First-principles data

According to DFT-r2SCAN, Ba2OsH6 [Fm-3m] has a net moment of 0.00 μB/atom. At the the Wannier-Mott model (on r2SCAN's masses and permittivity) level, LuInN2 [R-3m, no. 166] shows a calculated binding energy of the exciton that the optical gap counts of 0.03 eV.